DFT results

Task: estimate the transition-state theory on HSE06-D3(BJ)//r²SCAN+rVV10 result for the ligand transfer F* + BI3 → I* + BFI2, which hands I to a top Si atom (originally bonded to 3 O and 1 F) on α-cristobalite SiO2(101) with 4.9 F per nm² (1.63 nm² cell) (remark: r2SCAN+rVV10 missed its lab check on barriers).
Answer: log10 of the rate of passing over the activation barrier in s⁻¹ per available site, gas reactant at 1 Torr, 150 °C -11.4, log10 of the rate of passing over the activation barrier in s⁻¹ per available site, gas reactant at 1 Torr, 250 °C -9.2, log10 of the rate of passing over the activation barrier in s⁻¹ per available site, gas reactant at 1 Torr, 350 °C -7.7, log10 of the kinetic constant in s⁻¹ for the adsorbed molecule passing over the barrier at 150 °C -4.9, log10 of the kinetic constant in s⁻¹ for the adsorbed molecule passing over the barrier at 250 °C -1.6 and log10 of the kinetic constant in s⁻¹ for the adsorbed molecule passing over the barrier at 350 °C 0.6